DFT results

crystal, functional, remark, interfacial work of separation [J m⁻²]
chalcopyrite MgGeP2(001) covered by cubic AcH2(110), r2SCAN+rVV10, this method failed a lab check: work of separation, 2.15